{"formula": "beta-Si3N4", "sg": "P63/m", "case": "Mg on Si's site next to Ti on Si's site, charge -1, spin 1/2, about C1 symmetry, nucleus: N with 3 Si at 1.74 to 1.76 Å, 2.86 Å from the atom with the most spin", "xc": "r2SCAN on HSE06 geometries", "quadrupole coupling eQVzz/h of ¹⁴N [MHz]": -1.50, "net spin on the atom (in its Voronoi cell) [electrons]": 0.086}
{"formula": "Ge(001)-2x1:H", "case": "reaction GeCl4(g) + H* → GeCl3* + HCl(g) (exchange with a surface group; the two bonds swap partners) at a surface Sn atom next to Ge, 2.56 nm² surface cell", "xc": "rev-vdW-DF2//r2SCAN+rVV10", "remark": "not checked against measurements", "reaction energy (from the separated reactants to the separated products) [eV]": -0.64}
{"formula": "single-layer MoS2 nanosheet", "case": "recoil ejection of Mo from the surface, Mo recoil perpendicular to and away from the surface, site 1.56 Å below the outermost atom, 6 Mo–S surface bonds, cell area 1.40 nm², 0 K", "xc": "HSE06 on r2SCAN geometries", "remark": "not checked against measurements", "frozen-atom removal energy (to take neutral Mo far away with every atom frozen) [eV]": 13.87}
{"formula": "Ni3Sn4", "sg": "No. 12", "case": "Ni3Sn4-type structure, axes b < c < a, β = 105°, in shear on (010) along [001], other stresses relaxed", "xc": "r²SCAN", "volume change (at 21% shear strain) [%]": 2.5, "volume change (at 22.8% shear strain) [%]": 3.0, "volume change (at 24.5% shear strain) [%]": 3.5}
{"formula": "HCl/GeO2(110) (rutile, 5.6 molecules nm⁻² adsorbed on the clean surface)", "case": "1.07 nm² surface cell", "xc": "RPBE//r2SCAN+rVV10", "remark": "sensitive to the slab's thickness", "shift of the vacuum level from the unmodified surface (against the potential deep in the slab) [eV]": 0.14}
{"formula": "gaseous Si2HCl5", "case": "name: pentachlorodisilane", "xc": "G0W0@ωB97X-D3(BJ)//ωB97X-D3(BJ)", "binding energy of occupied level 7 (counted from the highest, with levels of like energy grouped) [eV]": 14.6, "binding energy of occupied level 8 (counted from the highest, with levels of like energy grouped) [eV]": 15.0, "binding energy of occupied level 9 (counted from the highest, with levels of like energy grouped) [eV]": 17.5, "binding energy of occupied level 10 (counted from the highest, with levels of like energy grouped) [eV]": 18.9}
{"formula": "Al(CH3) adsorbed on (110)-oriented, Al/Rh-terminated RhAl after prior adsorption of 5.9 P atoms per nm²", "case": "surface cell area 1.01 nm²", "xc": "rev-vdW-DF2", "remark": "the surface itself rearranges", "net Bader charge on the adsorbate [e]": 1.32, "work function change on adsorption [eV]": -0.04, "highest harmonic wavenumber of the adsorbate [cm-1]": 3011}
{"formula": "adsorbed Cl atom on the Si-terminated (011) surface of IrSi (cell axes b < a < c) carrying 5.1 preadsorbed F per nm²", "case": "surface cell area 1.57 nm²", "xc": "optB88-vdW//rev-vdW-DF2", "remark": "the same calculation in rev-vdW-DF2 missed its lab check on clean surfaces", "adsorption energy (negative if bound) [eV]": -2.83, "change in adsorption energy from the clean surface (positive if weaker) [eV]": 0.77}